Computed values

formula; symmetry; case; functional; result
delafossite CuRhO₂; -; -; r2SCAN+U+rVV10; "theoretical density 7.09 g cm⁻³; decomposition energy (negative if stable) -42 meV per atom"
Pd2AgBi; Fm-3m; (331) surface; r2SCAN meta-GGA; surface energy γ 0.9 J m-2